Relaxed structures from a DFT study of the reaction O-Sn(NMe2)3* + H2 → O-SnH(NMe2)2* + HNMe2 (co-reactant's ligand exchange; following O-H* + Sn(NMe2)4 → O-Sn(NMe2)3* + HNMe2; the grafted Sn is bonded to one O of the surface) on α-cristobalite SiO2(101) with 4.9 single silanols per nm²

They can include metastable forms, forms that only their symmetry keeps from distorting, and reference structures, such as a clean host or a free molecule. Many lattices were held, and may come from another functional. Learned potentials proposed many of the starting structures, and made any amorphous part.

A slab (6 C, 33 H, 3 N, 64 O, 32 Si and 1 Sn atoms), relaxed in r2SCAN+rVV10 with the first 40 atoms held:
139
Lattice="12.8567 0 0 -2.0524 12.6918 0 0 0 27.5" pbc="T T F"
H 7.08 2.814 6
H 3.353 5.987 6
H -0.375 9.16 6
H 8.755 12.333 6
H 1.73 0.184 6.474
H 10.859 3.357 6.474
H 7.132 6.53 6.474
H 3.405 9.703 6.474
O 5.86 1.102 7.332
O 2.133 4.275 7.332
O 11.262 7.448 7.332
O 7.535 10.621 7.332
Si 6.589 2.542 7.355
Si 2.862 5.715 7.355
Si -0.866 8.888 7.355
Si 8.264 12.061 7.355
Si 2.254 0.295 7.843
O 9.267 0.518 7.773
Si 11.383 3.467 7.843
O 5.539 3.691 7.773
Si 7.656 6.64 7.843
O 1.812 6.864 7.773
Si 3.929 9.813 7.843
O 10.941 10.037 7.773
O 0 2.816 7.898
O 9.129 5.989 7.898
O 5.402 9.162 7.898
O 1.675 12.335 7.898
Si 5.232 0.017 8.345
O 2.383 1.84 8.29
Si 1.505 3.19 8.345
O 11.512 5.013 8.29
Si 10.634 6.363 8.345
O 7.785 8.186 8.29
Si 6.907 9.536 8.345
O 4.058 11.358 8.29
O 7.806 2.577 8.414
O 4.078 5.75 8.414
O 0.351 8.923 8.414
O 9.481 12.096 8.414
Si 10.775 11.238 8.847
Si 9.109 1.72 8.853
O 10.408 2.679 8.863
Si 5.377 4.889 8.853
O 6.68 5.846 8.866
Si 1.653 8.067 8.856
O 2.956 9.021 8.866
O -0.774 12.188 8.868
O 5.241 0.646 9.838
O 1.522 3.847 9.813
O 10.674 7.007 9.823
O 6.923 10.173 9.826
O 5.179 4.288 10.342
O 10.52 10.655 10.33
O 8.951 1.151 10.357
O 1.475 7.506 10.365
O 0.117 2.145 11.238
O 9.206 5.33 11.206
O 5.469 8.511 11.245
O 1.74 11.665 11.225
Si 4.591 0.385 11.296
Si 0.873 3.579 11.257
Si 9.992 6.746 11.253
Si 6.256 9.929 11.271
O -0.166 4.77 11.601
O 8.965 7.944 11.587
O 5.249 11.138 11.612
O 3.582 1.594 11.671
Si 11.044 10.836 11.847
Si 9.42 1.368 11.895
Si 5.661 4.503 11.873
Si 1.931 7.713 11.907
O -0.348 10.181 11.989
O 7.142 3.907 12.113
O 10.894 0.769 12.172
O 5.775 6.075 12.216
O 3.402 7.108 12.179
O -1.666 12.394 12.248
O 9.533 2.937 12.274
O 2.019 9.27 12.328
O 5.752 0.369 12.425
Si 12.455 1.107 12.381
O 2.05 3.633 12.357
Si 8.682 4.304 12.353
O 11.14 6.755 12.396
Si 4.964 7.459 12.376
O 7.427 9.93 12.389
Si 1.161 10.647 12.351
Si -0.389 5.896 12.743
Si 8.741 9.062 12.738
O 8.354 0.597 12.826
Si 3.339 2.747 12.79
O 0.875 6.903 12.839
O 10.012 10.059 12.829
Si 5.06 12.249 12.784
O 4.636 3.723 12.852
O -0.112 1.777 13.842
O 8.89 5.026 13.808
O 1.252 11.401 13.759
O 5.228 8.087 13.853
H 0.829 1.831 14.089
H 6.152 8.255 14.092
O 2.893 2.151 14.22
H 9.795 4.985 14.151
O -0.722 5.177 14.17
H 8.664 7.388 14.217
O 8.42 8.321 14.157
H -0.368 4.289 14.302
O 4.981 11.59 14.252
H 4.348 10.878 14.501
H 3.411 1.503 14.796
H 1.948 8.567 14.942
H -1.303 11.614 14.949
H -1.325 9.842 15.034
H 6.052 0.626 15.439
H 3.56 8.018 15.403
C -1.295 10.763 15.636
C 2.725 8.655 15.707
Sn 1.619 11.349 15.683
N 3.196 10.044 15.809
H 5.44 2.194 16.001
N 4.038 0.636 16.094
C 5.422 1.112 16.185
H 10.636 10.803 16.225
N -0.148 10.831 16.534
H 2.32 8.276 16.657
H 5.025 9.555 16.692
C 4.157 10.193 16.901
H -0.172 8.739 17.008
H 4.515 11.223 16.96
H 2.193 0.823 17.108
H 3.192 2.291 17.06
H 5.857 0.937 17.18
C 3.216 1.2 17.17
C -0.139 9.732 17.485
H 3.754 9.893 17.881
H -1.016 9.807 18.141
H 0.75 9.772 18.123
H 3.612 0.967 18.169

A slab (4 C, 28 H, 2 N, 64 O, 32 Si and 1 Sn atoms), relaxed in r2SCAN+rVV10 with the first 40 atoms held:
131
Lattice="12.8567 0 0 -2.0524 12.6918 0 0 0 27.5" pbc="T T F"
H 7.08 2.814 6
H 3.353 5.987 6
H -0.375 9.16 6
H 8.755 12.333 6
H 1.73 0.184 6.474
H 10.859 3.357 6.474
H 7.132 6.53 6.474
H 3.405 9.703 6.474
O 5.86 1.102 7.332
O 2.133 4.275 7.332
O 11.262 7.448 7.332
O 7.535 10.621 7.332
Si 6.589 2.542 7.355
Si 2.862 5.715 7.355
Si -0.866 8.888 7.355
Si 8.264 12.061 7.355
Si 2.254 0.295 7.843
O 9.267 0.518 7.773
Si 11.383 3.467 7.843
O 5.539 3.691 7.773
Si 7.656 6.64 7.843
O 1.812 6.864 7.773
Si 3.929 9.813 7.843
O 10.941 10.037 7.773
O 0 2.816 7.898
O 9.129 5.989 7.898
O 5.402 9.162 7.898
O 1.675 12.335 7.898
Si 5.232 0.017 8.345
O 2.383 1.84 8.29
Si 1.505 3.19 8.345
O 11.512 5.013 8.29
Si 10.634 6.363 8.345
O 7.785 8.186 8.29
Si 6.907 9.536 8.345
O 4.058 11.358 8.29
O 7.806 2.577 8.414
O 4.078 5.75 8.414
O 0.351 8.923 8.414
O 9.481 12.096 8.414
Si 10.777 11.238 8.849
Si 9.109 1.72 8.855
O 10.408 2.679 8.865
Si 5.377 4.891 8.86
O 6.681 5.845 8.866
Si 1.65 8.066 8.854
O 2.956 9.018 8.866
O -0.774 12.19 8.867
O 5.234 0.66 9.831
O 1.519 3.85 9.81
O 10.665 7 9.826
O 6.949 10.164 9.827
O 10.54 10.656 10.337
O 8.944 1.147 10.359
O 5.18 4.332 10.367
O 1.45 7.502 10.357
O 0.109 2.142 11.226
O 9.201 5.319 11.22
O 5.493 8.475 11.226
O 1.756 11.657 11.205
Si 4.585 0.388 11.288
Si 0.864 3.578 11.251
Si 9.986 6.737 11.259
Si 6.273 9.897 11.26
O -0.181 4.764 11.593
O 8.96 7.938 11.593
O 5.246 11.098 11.581
O 3.573 1.582 11.688
Si 9.409 1.352 11.899
Si 5.643 4.515 11.912
Si 1.914 7.701 11.896
Si 11.054 10.842 11.859
O -0.334 10.203 12.029
O 7.126 3.922 12.145
O 3.392 7.095 12.133
O 10.888 0.771 12.176
O 9.498 2.917 12.292
O 2.04 3.634 12.348
O 5.753 6.078 12.32
O 2.025 9.255 12.317
O -1.673 12.402 12.258
O 5.774 0.383 12.392
Si 12.45 1.115 12.381
Si 8.673 4.3 12.373
O 11.135 6.753 12.399
Si 4.936 7.468 12.376
O 7.422 9.919 12.4
Si 1.192 10.647 12.352
Si -0.397 5.886 12.742
Si 8.746 9.056 12.747
Si 5.047 12.216 12.736
O 8.355 0.543 12.824
Si 3.314 2.737 12.806
O 0.87 6.889 12.835
O 10.017 10.055 12.83
O 4.618 3.708 12.868
O 1.363 11.408 13.743
O -0.118 1.805 13.832
O 8.905 5.019 13.825
O 5.142 8.205 13.825
H 0.827 1.864 14.073
O 2.837 2.146 14.224
H 9.815 4.975 14.155
O -0.735 5.159 14.164
H 8.709 7.401 14.249
H 6.048 8.179 14.168
O 8.426 8.321 14.167
H 4.918 10.513 14.166
O 4.828 11.476 14.172
H -0.38 4.271 14.294
H 3.322 1.487 14.842
H 5.824 0.866 14.976
H -1.588 11.096 14.982
Sn 1.697 11.327 15.68
H -0.993 12.609 15.682
H -0.691 8.94 15.795
C 5.383 1.168 15.924
H 5.348 2.264 15.949
C -1.235 11.567 15.911
N 4.014 0.651 16.036
H 2.942 10.243 16.098
N -0.092 10.875 16.498
H 10.783 11.567 16.62
H 6.037 0.828 16.739
C -0.382 9.464 16.715
H 0.489 8.946 17.126
H 3.283 2.232 17.201
C 3.384 1.142 17.267
H 2.391 0.708 17.394
H -1.201 9.362 17.439
H 3.978 0.912 18.163

A slab (4 C, 28 H, 2 N, 64 O, 32 Si and 1 Sn atoms), relaxed in r2SCAN+rVV10 with the first 40 atoms held:
131
Lattice="12.8567 0 0 -2.0524 12.6918 0 0 0 27.5" pbc="T T F"
H 7.08 2.814 6
H 3.353 5.987 6
H -0.375 9.16 6
H 8.755 12.333 6
H 1.73 0.184 6.474
H 10.859 3.357 6.474
H 7.132 6.53 6.474
H 3.405 9.703 6.474
O 5.86 1.102 7.332
O 2.133 4.275 7.332
O 11.262 7.448 7.332
O 7.535 10.621 7.332
Si 6.589 2.542 7.355
Si 2.862 5.715 7.355
Si -0.866 8.888 7.355
Si 8.264 12.061 7.355
Si 2.254 0.295 7.843
O 9.267 0.518 7.773
Si 11.383 3.467 7.843
O 5.539 3.691 7.773
Si 7.656 6.64 7.843
O 1.812 6.864 7.773
Si 3.929 9.813 7.843
O 10.941 10.037 7.773
O 0 2.816 7.898
O 9.129 5.989 7.898
O 5.402 9.162 7.898
O 1.675 12.335 7.898
Si 5.232 0.017 8.345
O 2.383 1.84 8.29
Si 1.505 3.19 8.345
O 11.512 5.013 8.29
Si 10.634 6.363 8.345
O 7.785 8.186 8.29
Si 6.907 9.536 8.345
O 4.058 11.358 8.29
O 7.806 2.577 8.414
O 4.078 5.75 8.414
O 0.351 8.923 8.414
O 9.481 12.096 8.414
Si 10.776 11.238 8.848
Si 9.109 1.72 8.854
O 10.408 2.678 8.864
Si 5.377 4.892 8.858
O 6.681 5.846 8.865
Si 1.65 8.066 8.855
O 2.956 9.019 8.866
O -0.774 12.188 8.868
O 5.237 0.644 9.837
O 1.523 3.846 9.812
O 10.669 7.005 9.823
O 6.945 10.168 9.826
O 10.524 10.656 10.332
O 8.945 1.149 10.359
O 5.184 4.33 10.363
O 1.454 7.502 10.359
O 0.126 2.132 11.23
O 9.209 5.321 11.213
O 5.482 8.493 11.226
Si 4.592 0.392 11.299
Si 0.874 3.572 11.256
Si 9.992 6.74 11.256
Si 6.271 9.909 11.261
O 1.758 11.663 11.257
O -0.176 4.755 11.597
O 8.961 7.935 11.593
O 5.254 11.118 11.586
O 3.585 1.599 11.67
Si 11.05 10.833 11.849
Si 9.421 1.36 11.895
Si 5.656 4.523 11.903
Si 1.919 7.696 11.899
O -0.34 10.183 11.989
O 7.137 3.927 12.136
O 3.398 7.094 12.132
O 10.898 0.769 12.164
O 9.515 2.925 12.286
O 5.769 6.09 12.301
O 2.025 9.25 12.325
O -1.665 12.389 12.257
O 5.778 0.399 12.406
Si 12.461 1.105 12.381
O 2.048 3.632 12.357
Si 8.683 4.304 12.368
O 11.143 6.752 12.395
Si 4.942 7.473 12.373
O 7.423 9.92 12.398
Si 1.173 10.628 12.367
Si -0.394 5.88 12.742
Si 8.745 9.053 12.746
Si 5.058 12.237 12.741
O 8.365 0.563 12.826
Si 3.333 2.744 12.799
O 0.877 6.878 12.834
O 10.018 10.049 12.827
O 4.628 3.725 12.863
O -0.117 1.79 13.835
O 8.911 5.025 13.819
O 5.152 8.2 13.826
O 1.261 11.343 13.792
H 0.82 1.814 14.105
O 2.891 2.131 14.218
H 9.819 4.979 14.154
O -0.74 5.158 14.164
H 8.704 7.396 14.245
H 6.057 8.17 14.169
O 8.424 8.318 14.166
H 4.949 10.543 14.188
O 4.846 11.504 14.179
H -0.378 4.273 14.303
H 3.399 1.459 14.793
H -1.025 10.407 14.777
H 6.038 0.691 15.417
H -0.725 8.929 15.717
Sn 1.753 11.289 15.684
C -0.958 10.006 15.788
H 5.372 2.225 16.008
H 3.125 10.318 15.997
N 4.025 0.613 16.053
C 5.388 1.139 16.168
H 10.905 10.099 16.245
N 0.01 10.76 16.572
H 2.165 0.713 17.043
H 3.085 2.234 16.998
C 3.165 1.146 17.115
H 5.827 0.952 17.159
C 0.126 10.259 17.93
H 0.44 9.202 17.986
H 3.564 0.945 18.12
H -0.845 10.336 18.438
H 0.84 10.855 18.508

A slab (4 C, 28 H, 2 N, 64 O, 32 Si and 1 Sn atoms), relaxed in r2SCAN+rVV10 with the first 40 atoms held:
131
Lattice="12.8567 0 0 -2.0524 12.6918 0 0 0 27.5" pbc="T T F"
H 7.08 2.814 6
H 3.353 5.987 6
H -0.375 9.16 6
H 8.755 12.333 6
H 1.73 0.184 6.474
H 10.859 3.357 6.474
H 7.132 6.53 6.474
H 3.405 9.703 6.474
O 5.86 1.102 7.332
O 2.133 4.275 7.332
O 11.262 7.448 7.332
O 7.535 10.621 7.332
Si 6.589 2.542 7.355
Si 2.862 5.715 7.355
Si -0.866 8.888 7.355
Si 8.264 12.061 7.355
Si 2.254 0.295 7.843
O 9.267 0.518 7.773
Si 11.383 3.467 7.843
O 5.539 3.691 7.773
Si 7.656 6.64 7.843
O 1.812 6.864 7.773
Si 3.929 9.813 7.843
O 10.941 10.037 7.773
O 0 2.816 7.898
O 9.129 5.989 7.898
O 5.402 9.162 7.898
O 1.675 12.335 7.898
Si 5.232 0.017 8.345
O 2.383 1.84 8.29
Si 1.505 3.19 8.345
O 11.512 5.013 8.29
Si 10.634 6.363 8.345
O 7.785 8.186 8.29
Si 6.907 9.536 8.345
O 4.058 11.358 8.29
O 7.806 2.577 8.414
O 4.078 5.75 8.414
O 0.351 8.923 8.414
O 9.481 12.096 8.414
Si 10.775 11.238 8.849
Si 9.11 1.721 8.852
O 10.408 2.68 8.864
Si 5.377 4.889 8.853
O 6.68 5.846 8.866
Si 1.652 8.067 8.856
O 2.955 9.021 8.866
O -0.774 12.187 8.868
O 5.24 0.64 9.841
O 1.525 3.854 9.807
O 10.674 7.008 9.822
O 6.923 10.173 9.826
O 5.183 4.289 10.343
O 10.515 10.664 10.336
O 8.952 1.152 10.356
O 1.474 7.506 10.365
O 0.128 2.142 11.227
Si 0.872 3.583 11.248
O 9.196 5.344 11.209
Si 4.595 0.388 11.303
Si 9.991 6.754 11.254
O 5.471 8.523 11.262
Si 6.262 9.939 11.275
O 1.746 11.668 11.255
O -0.176 4.766 11.588
O 8.973 7.959 11.587
O 5.257 11.152 11.613
O 3.588 1.6 11.673
Si 9.425 1.377 11.89
Si 5.665 4.509 11.874
Si 1.929 7.705 11.909
Si 11.043 10.841 11.855
O -0.35 10.182 11.982
O 7.143 3.909 12.121
O 10.899 0.778 12.167
O 5.779 6.081 12.214
O 3.404 7.108 12.18
O 9.539 2.947 12.261
O 2.051 3.649 12.344
O 2.012 9.261 12.339
O -1.662 12.399 12.258
O 5.756 0.378 12.433
Si 12.461 1.114 12.378
Si 8.684 4.31 12.354
O 11.141 6.755 12.396
Si 4.964 7.463 12.383
O 7.436 9.948 12.388
Si 1.155 10.638 12.364
Si -0.393 5.887 12.738
Si 8.745 9.073 12.743
O 8.36 0.613 12.827
Si 3.336 2.762 12.78
O 0.876 6.888 12.838
O 10.022 10.062 12.845
Si 5.069 12.261 12.786
O 4.636 3.732 12.854
O -0.111 1.805 13.83
O 8.898 5.022 13.812
O 1.221 11.369 13.786
O 5.221 8.077 13.867
H 0.831 1.854 14.078
H 9.807 4.986 14.146
H 6.145 8.247 14.105
O 2.877 2.17 14.209
O -0.728 5.152 14.157
H 8.67 7.399 14.224
O 8.403 8.325 14.153
H -0.399 4.25 14.263
O 4.997 11.604 14.254
H 4.346 10.91 14.516
H 3.395 1.521 14.78
H 2.021 8.598 14.901
H 6.034 0.658 15.371
H 3.584 8.069 15.517
C 2.731 8.721 15.724
Sn 1.6 11.389 15.702
N 3.198 10.113 15.798
H 5.418 2.244 15.877
N 4.039 0.675 16.076
C 5.418 1.171 16.11
H 0.147 10.931 16.489
H 2.25 8.387 16.657
H 4.999 9.645 16.749
C 4.127 10.288 16.916
H 3.222 2.359 17.02
H 4.483 11.319 16.959
H 2.202 0.919 17.101
H 5.88 1.043 17.1
C 3.236 1.271 17.149
H 3.693 10.013 17.89
H 3.637 1.053 18.149

A slab (4 C, 28 H, 2 N, 64 O, 32 Si and 1 Sn atoms), relaxed in r2SCAN+rVV10 with the first 40 atoms held:
131
Lattice="12.8567 0 0 -2.0524 12.6918 0 0 0 27.5" pbc="T T F"
H 7.08 2.814 6
H 3.353 5.987 6
H -0.375 9.16 6
H 8.755 12.333 6
H 1.73 0.184 6.474
H 10.859 3.357 6.474
H 7.132 6.53 6.474
H 3.405 9.703 6.474
O 5.86 1.102 7.332
O 2.133 4.275 7.332
O 11.262 7.448 7.332
O 7.535 10.621 7.332
Si 6.589 2.542 7.355
Si 2.862 5.715 7.355
Si -0.866 8.888 7.355
Si 8.264 12.061 7.355
Si 2.254 0.294 7.843
O 9.266 0.518 7.774
Si 11.383 3.467 7.843
O 5.539 3.691 7.774
Si 7.656 6.64 7.843
O 1.812 6.864 7.774
Si 3.929 9.813 7.843
O 10.942 10.037 7.774
O 0 2.816 7.898
O 9.129 5.989 7.898
O 5.402 9.162 7.898
O 1.675 12.335 7.898
Si 5.232 0.017 8.345
O 2.383 1.84 8.29
Si 1.505 3.19 8.345
O 11.512 5.013 8.29
Si 10.634 6.363 8.345
O 7.785 8.186 8.29
Si 6.907 9.536 8.345
O 4.058 11.358 8.29
O 7.806 2.577 8.414
O 4.078 5.75 8.414
O 0.351 8.923 8.414
O 9.48 12.096 8.414
Si 10.774 11.238 8.85
Si 9.109 1.72 8.853
O 10.408 2.68 8.865
Si 5.377 4.889 8.854
O 6.68 5.846 8.867
Si 1.653 8.067 8.856
O 2.956 9.021 8.867
O -0.774 12.188 8.869
O 5.244 0.644 9.84
O 1.525 3.855 9.807
O 10.673 7.007 9.823
O 6.922 10.175 9.825
O 5.183 4.29 10.344
O 10.516 10.663 10.336
O 8.951 1.149 10.356
O 1.474 7.505 10.364
O 0.128 2.144 11.229
Si 0.874 3.584 11.249
O 9.202 5.342 11.216
O 1.754 11.665 11.246
Si 4.6 0.388 11.301
Si 9.996 6.754 11.258
O 5.487 8.517 11.265
Si 6.268 9.938 11.278
O -0.172 4.768 11.593
O 8.978 7.959 11.594
O 5.257 11.144 11.623
O 3.589 1.596 11.674
Si 9.427 1.371 11.89
Si 5.669 4.505 11.875
Si 1.936 7.705 11.905
Si 11.05 10.841 11.852
O -0.342 10.183 11.976
O 7.147 3.903 12.117
O 10.902 0.772 12.163
O 5.784 6.075 12.221
O 3.411 7.107 12.172
O 9.543 2.942 12.261
O 2.055 3.647 12.343
O 2.02 9.261 12.335
O -1.655 12.4 12.252
O 5.761 0.377 12.431
Si 12.463 1.111 12.376
Si 8.687 4.304 12.356
O 11.148 6.758 12.398
Si 4.97 7.459 12.384
O 7.448 9.955 12.386
Si 1.164 10.639 12.357
Si -0.386 5.891 12.741
Si 8.753 9.077 12.746
O 8.364 0.606 12.829
Si 3.34 2.759 12.78
O 0.885 6.89 12.839
O 10.034 10.062 12.849
Si 5.07 12.258 12.792
O 4.641 3.726 12.855
O -0.112 1.797 13.832
O 8.897 5.009 13.818
O 1.235 11.374 13.777
O 5.22 8.074 13.869
H 0.83 1.849 14.079
H 6.141 8.253 14.11
O 2.878 2.17 14.21
H 9.805 4.973 14.154
O -0.718 5.162 14.164
H 8.676 7.413 14.237
O 8.407 8.337 14.159
H -0.378 4.265 14.278
O 4.993 11.61 14.264
H 4.339 10.922 14.536
H 3.395 1.522 14.781
H 2.05 8.607 14.88
H 6.031 0.649 15.416
H 3.595 8.083 15.542
C 2.734 8.73 15.724
Sn 1.585 11.389 15.699
N 3.191 10.125 15.814
H 5.412 2.236 15.914
N 4.023 0.672 16.087
C 5.403 1.163 16.145
H 0.121 10.925 16.46
H 2.225 8.392 16.64
H 4.981 9.666 16.792
C 4.1 10.3 16.948
H 3.184 2.356 17.011
H 4.447 11.334 17.003
H 2.176 0.908 17.09
H 5.847 1.033 17.143
C 3.206 1.268 17.147
H 3.653 10.017 17.914
H 3.598 1.06 18.153

A slab (4 C, 28 H, 2 N, 64 O, 32 Si and 1 Sn atoms), relaxed in r2SCAN+rVV10 with the first 40 atoms held:
131
Lattice="12.8567 0 0 -2.0524 12.6918 0 0 0 27.5" pbc="T T F"
H 7.08 2.814 6
H 3.353 5.987 6
H -0.375 9.16 6
H 8.755 12.333 6
H 1.73 0.184 6.474
H 10.859 3.357 6.474
H 7.132 6.53 6.474
H 3.405 9.703 6.474
O 5.86 1.102 7.332
O 2.133 4.275 7.332
O 11.262 7.448 7.332
O 7.535 10.621 7.332
Si 6.589 2.542 7.355
Si 2.862 5.715 7.355
Si -0.866 8.888 7.355
Si 8.264 12.061 7.355
Si 2.254 0.295 7.843
O 9.267 0.518 7.773
Si 11.383 3.467 7.843
O 5.539 3.691 7.773
Si 7.656 6.64 7.843
O 1.812 6.864 7.773
Si 3.929 9.813 7.843
O 10.941 10.037 7.773
O 0 2.816 7.898
O 9.129 5.989 7.898
O 5.402 9.162 7.898
O 1.675 12.335 7.898
Si 5.232 0.017 8.345
O 2.383 1.84 8.29
Si 1.505 3.19 8.345
O 11.512 5.013 8.29
Si 10.634 6.363 8.345
O 7.785 8.186 8.29
Si 6.907 9.536 8.345
O 4.058 11.358 8.29
O 7.806 2.577 8.414
O 4.078 5.75 8.414
O 0.351 8.923 8.414
O 9.481 12.096 8.414
Si 10.774 11.238 8.849
Si 9.109 1.721 8.853
O 10.409 2.68 8.865
Si 5.377 4.889 8.853
O 6.68 5.847 8.867
Si 1.652 8.067 8.854
O 2.955 9.021 8.867
O -0.774 12.187 8.869
O 5.244 0.645 9.839
O 1.525 3.851 9.81
O 10.678 7.006 9.823
O 6.919 10.172 9.827
O 5.181 4.29 10.343
O 10.511 10.661 10.334
O 8.952 1.153 10.357
O 1.474 7.5 10.361
O 0.129 2.137 11.23
O 9.199 5.337 11.206
O 1.75 11.664 11.236
Si 4.597 0.386 11.299
Si 0.875 3.577 11.252
Si 9.994 6.749 11.254
O 5.475 8.517 11.266
Si 6.264 9.934 11.28
O -0.173 4.761 11.597
O 8.975 7.952 11.587
O 5.257 11.142 11.63
O 3.586 1.592 11.674
Si 9.425 1.373 11.892
Si 5.665 4.505 11.874
Si 1.932 7.702 11.902
Si 11.044 10.835 11.851
O -0.347 10.177 11.968
O 7.145 3.905 12.117
O 10.899 0.774 12.169
O 5.779 6.075 12.22
O 3.405 7.102 12.177
O 9.54 2.943 12.268
O 2.053 3.64 12.349
O 2.018 9.26 12.324
Si 1.158 10.635 12.345
O -1.662 12.392 12.256
O 5.757 0.375 12.429
Si 12.461 1.107 12.378
Si 8.684 4.307 12.352
O 11.142 6.748 12.398
Si 4.964 7.458 12.386
O 7.442 9.942 12.389
Si -0.388 5.887 12.742
Si 8.75 9.066 12.744
O 8.36 0.608 12.829
Si 3.34 2.753 12.783
O 0.877 6.892 12.835
O 10.029 10.054 12.846
Si 5.067 12.259 12.795
O 4.639 3.724 12.853
O -0.109 1.793 13.833
O 8.896 5.026 13.808
O 1.228 11.373 13.764
O 5.215 8.071 13.871
H 0.833 1.846 14.076
H 9.803 4.988 14.145
H 6.136 8.247 14.112
O 2.885 2.163 14.213
O -0.711 5.161 14.169
H 8.662 7.384 14.212
O 8.414 8.316 14.154
H -0.387 4.258 14.271
O 4.985 11.615 14.269
H 4.345 10.91 14.525
H 3.386 1.497 14.777
H 2.041 8.57 14.827
H 6.005 0.605 15.486
H 3.563 8.032 15.53
C 2.701 8.685 15.691
Sn 1.561 11.343 15.688
N 3.167 10.076 15.797
H 5.377 2.185 15.992
N 3.979 0.625 16.098
C 5.359 1.109 16.206
H 0.099 10.849 16.432
H 2.165 8.345 16.591
H 4.927 9.583 16.811
H 3.108 2.299 17.013
C 4.056 10.234 16.95
H 4.42 11.262 17.014
H 2.104 0.847 17.053
C 3.132 1.211 17.14
H 5.772 0.961 17.214
H 3.585 9.956 17.906
H 3.496 0.995 18.155
